HSE predicts that neutral Cu at an interstitial site (Cu(i)) in Ba1 F5 La1 [C2/c] (supercell size: 28 atoms) has a maximum host-atom displacement of 0.639 angstrom.
HSE predicts that TlMnCl3 [Pnma] has a lattice parameter a of 9.149 angstrom, a length of lattice vector b of 3.865 angstrom, a c of 14.90 angstrom, a mass density of 4.611 g/cm^3, a mean nearest-neighbour distance of 2.650 angstrom and a separation of the closest pair of atoms of 2.449 angstrom. Measurements on TlMnCl3 (phase not stated) find a density of 4.76 g/cm³ (immersion in toluene).
r²SCAN gives a Co-for-Pt substitution (Co(Pt)) (site 3 of 4) in Pd3 Pt4 Si8 Ti1 [Pm] (1 in every 8 substituted) a lattice parameter a of 5.546 angstrom, a length of lattice vector b of 3.490 angstrom, a c of 12.31 angstrom, a mean dopant-site bond length (CN = 10) of 2.623 angstrom and a per-atom volume change ΔV/V0 of -1.371 %.
rVV10 predicts that Br2 I4 Rb2 Tc1 [C2/m] has a calculated bandgap energy of 0.00 eV.
SevenNet-0 (machine-learned potential) predicts that Cu2 Li1 Se4 Ta1 [P-42m] has a mean atomic volume of 25.7 Å³ per atom.
MS0 gives a neutral Mg interstitial in MgCd2S2Se [Cm] (36-atom cell, from the pure elements) (remark: doubtful: it includes the strain energy of another functional's geometry) an energy of formation of 1.30 eV.
r²SCAN gives a Cu-for-Ir substitution (Cu(Ir)) in Ir1 Mo6 Pt1 [Pm-3] (1 in every 4 substituted) a ΔE_sub of 0.69 eV.
r²SCAN+rVV10 gives the (311) surface of L12 Fe3Pt [Pm-3m] (5.5 Å film) (remark: doubtful: it includes the strain energy of another functional's geometry) an E_surf of 2.58 J m⁻².
r²SCAN gives a neutral Au antisite on the Zn site (Au(Zn)) in Ag1 Au2 Zn1 [P4/mmm] (supercell size: 32 atoms) an avg. 1NN radial relaxation around the defect (+ outward, − inward) of 0.045 angstrom and a maximum host-atom displacement of 0.098 angstrom.
SevenNet-0 (machine-learned potential) gives a F-for-O substitution (F(O)) (site 4 of 8) in Ge2 Hf1 O8 Ti1 [Cm] (1 in every 24 substituted) a ΔE_sub of -0.45 eV.
GGA-PBEsol predicts that Sn2Ge2STe3 [Cm] has a lattice parameter a of 7.277 angstrom, a length of lattice vector b of 4.199 angstrom, a c of 14.14 angstrom, a mass density of 6.223 g/cm^3, a mean nearest-neighbour distance of 2.862 angstrom and an average distance from S to its 6 nearest neighbors of 2.837 angstrom.
r²SCAN+SOC gives a (100) slab of Ag4 Mg2 Sr1 [I4/mmm] (7.2 Å thick) (remark: doubtful) an electronic DOS in a window of about ±0.2 eV centered on the Fermi energy of 0.444 states/eV per atom.
MACE-MPA-0 (machine-learned potential) gives Sc4ZrNi5 [P4/mmm] a mean atomic volume of 16.2 Å³ per atom.
r²SCAN+rVV10 gives a nanosheet of I1 Sc1 Te1 [Pmmn] (1 monolayer) an electron affinity of 4.33 eV.
HSE06+D3(BJ) predicts that Te4 V1 Zr1 [P2/m] (remark: doubtful: it includes the strain energy of another functional's geometry) has a formation energy of -0.74 eV per atom.
BLYP predicts that Ni3In [P63/mmc] has an electronic DOS in a window of about ±0.4 eV centered on the Fermi energy of 1.110 states/eV per atom and a largest single-site spin moment (m_max) of 0.174 μ_B.
HSE gives a (100) slab of At1 Ba1 H1 [P4/nmm] (7.1 Å thick) an E_surf of 0.33 J m⁻².
HISS gives a (110) slab of Cd2 S1 Se2 Zn1 [Cmc21] (6.2 Å thick) a calculated direct gap Eg,dir of 2.961 eV.
SCAN+rVV10 predicts that a (11-20) slab of Ca1 Hf1 N2 [R-3m] (11.4 Å thick) (remark: doubtful: it includes the strain energy of another functional's geometry) has an E_surf of 2.42 J m⁻².
r²SCAN gives a Ta-for-Sc substitution (Ta(Sc)) in Ba1 S3 Sc2 [P-3m1] (1 in every 8 substituted) (remark: doubtful) a ΔE_sub of 3.53 eV.
GGA-PBEsol gives Hf substituting for Zr (13-fold site) in Zr5Ru [C2/m] (1 in 30) an electronic DOS in a window of about ±0.4 eV centered on the Fermi energy of 1.149 states/eV per atom.
HSE12s predicts that HfGaAl2 [I4/mmm] has an electronic DOS in a window of about ±0.4 eV centered on the Fermi energy of 0.252 states/eV per atom.
GGA-PBEsol predicts that a neutral Cr antisite on the Mo site (Cr(Mo)) (site 2 of 2) in Cr1 Mo2 N4 Ru1 [P3m1] (32-atom host supercell, chemical potentials taken from the elemental phases) has an energy of formation of 0.01 eV.
r²SCAN gives neutral Cu at an interstitial site (Cu(i)) in ordered Cd0.75Zn0.25Te [Pmc21] (32-atom host supercell, chemical potentials taken from the elemental phases) (remark: doubtful) an energy of formation of 2.01 eV.